crystal & symmetry & system & measured & functional & remark & result \\
\hline
CrCoSi2 & P21 & - & - & DFT (r2SCAN) & - & crystallographic density D_x 6.14 g/cm^3; decomposition energy ΔE_d (compound minus competing phases) 91 meV atom⁻¹; atomization energy per atom 4.66 eV/atom; total DOS at the Fermi energy 0.42 per eV per atom \\
pyrochlore Tl2Nb2O7(110) surface & - & - & - & DFT (r2SCAN) & perhaps lowered by a distortion & specific surface energy 0.73 J/m2 \\
LaSn3Si3 & P3, no. 143 & - & - & DFT (r2SCAN) & - & heat of formation -0.27 eV/atom \\
LaNiCu2 & Pmma & - & - & r2SCAN+rVV10 & - & heat of formation -0.18 eV/atom \\
MgSnP2 & I-42d & - & - & r2SCAN+rVV10 & - & heat of formation -0.41 eV/atom \\
La2GdO4 & P63/mmc & - & - & DFT (r2SCAN) & - & max. atomic moment 6.90 μ_B; magnetic polarization J 0.00 T; ferromagnetic stabilization energy relative to the lowest competing magnetic order -35 meV per magnetic atom \\
Co4Ni8Zn3Ga & Pm-3m, no. 221 & - & - & PBEsol+DMFT at 600 K with a fixed double counting & - & proportion of states on the magnetic ions at the poorer edge of the DMFT band gap, defined as 0 if the gap is absent or set by a broad band 0.00 %; DMFT average long-lived local moment per Co atom 1.70 μ_B \\
Gd2RuO5 & P42/m & - & - & DFT (r2SCAN) & - & calculated bandgap 0.87 eV \\
Fe3Zn(110) surface & Fm-3m, no. 225 & - & - & DFT (r2SCAN) & - & workfunction 4.78 eV \\
Ba2ZnSb2 & Ibam, no. 72 & - & - & HSEsol & - & magnetic moment per atom 0.00 μB/atom \\
Y2Zr4O11 & Cc, no. 9 & - & (ZrO2)0.8(Y2O3)0.2 (alloy, cubic, Fm-3m): Young's modulus = 185 GPa (single crystal, 293 K, static modulus, after annealing) & DFT (r2SCAN) & - & shear modulus 97 GPa; Young's modulus (Y) 252 GPa \\
InAlNbTe5 & P1 & - & - & r2SCAN+rVV10 & the magnetic order is undecided & max. atomic moment 0.69 μ_B; magnetic polarization J 0.04 T; magnitude of the spin polarisation of the Fermi-level density of states 10 %; ferromagnetic stabilization energy relative to the lowest competing magnetic order 0.0 meV per magnetic atom \\
HfTiCrMn3 & R-3m, no. 166 & - & - & PBEsol+DMFT at 600 K with a fixed double counting, paramagnetic & - & DMFT-calculated electronic gap of the paramagnet 0.0 eV; DMFT quasiparticle mass enhancement m*/m_b 2.00; γ_DMFT per f.u. 45.0 mJ/(mol K²); highest DMFT-calculated instantaneous local moment along the quantization axis 2.32 μ_B; largest long-lived local moment along one axis in paramagnetic DMFT 1.00 μ_B \\
ZnWSiN4 & R-3, no. 148 & - & - & DFT (r2SCAN) & - & mean atomic volume 13.0 Å^3/atom \\
Li3Pd2Ga4 & P-3m1, no. 164 & - & - & DFT (r2SCAN) & - & mean atomic volume 14.2 Å^3/atom \\
Li4AsN3 & Ibca & - & - & hybrid DFT (HSE06) & - & calculated bandgap 4.49 eV \\
CuPt2ScO6 & P-1 & - & - & DFT (r2SCAN) & - & calculated E_g^dir 0.72 eV \\
Bi2O3 & Fdd2, no. 43 & spin polarisation off & Bi2O3 (P21/c): cohesive energy = 1735.6 kJ/mol (298 K, standard enthalpy of atomisation); Bi2O3 (bismite, P21/c): density = 9 g/cm³ & DFT (r2SCAN) & - & crystallographic density D_x 8.74 g/cm^3; atomization energy per atom 3.75 eV/atom \\
LiAlMo4O8 & Pmc2_1, no. 26 & - & - & derived from the RPA on the spins' coupling (on r2SCAN+U's orbitals) & - & ΔE_RPA = E(FM) − E(lowest antiparallel order) 160 meV per magnetic atom \\
cristobalite-like BPO4 & - & - & - & diffusion Monte Carlo on cohesion (with LDA's fixed nodes) & - & DMC atomization energy per atom 5.95 eV/atom \\
W2MoN6 & Cmcm & - & - & DFT (r2SCAN) & - & shear modulus 232 GPa; Young's modulus (Y) 575 GPa \\
Cr3GeC & Cmcm, no. 63 & - & - & DFT (PBEsol) & - & magnetic moment per atom 0.00 μB/atom \\
VPd6Te2 & I4mm, no. 107 & - & - & DFT (r2SCAN) & - & max. atomic moment 1.72 μ_B; magnetic polarization J 0.00 T; magnitude of the spin polarisation of the Fermi-level density of states 0.00 %; ferromagnetic stabilization energy relative to the lowest competing magnetic order -21 meV per magnetic atom \\
ordered Cs0.8K0.2S & Cm, no. 8 & - & - & DFT (r2SCAN) & - & mean atomic volume 42.0 Å^3/atom \\